Computed values

rhombohedral Sm(HCO2)3 (space group R3m, No. 160) / r²SCAN / distance to the next valence band: 0.00 eV